With GGA-PBEsol, we obtain for the indium sodium oxide InNaO (P4/mmm) ((001) biaxial strain, ε = +0.5%) an average DOS within approximately ±0.2 eV of the Fermi level of 0.223 states/eV per atom, a strain-induced change in total energy of 0.116 meV per atom and an average in-plane normal stress (+ tensile, − compressive) of 0.439 GPa.
Calculations on ordered WS0.75Se1.25 (P3m1) (P3m1 ordering, 10% unlike pairs) with PET-OMAD-S+D3(BJ) (machine-learned potential) yield a volume per atom of 17.9 Å³ per atom.
With MS2, we obtain for the barium tin titanium oxide Ba2SnTiO6 (P4/mmm) (under 2 GPa pressure) a hole effective mass m_h* harmonically averaged over directions of 1.437 m₀.
With r2SCAN meta-GGA, we obtain for intermetallic TaWCo6 (P4/mmm) (+1.6% (001) biaxial strain, out-of-plane dimension fixed) a mean nearest-neighbour (NN) spacing of 2.533 Å, a min. W–1NN distance of 2.520 Å and a maximum first-shell bond length around tungsten of 2.573 Å.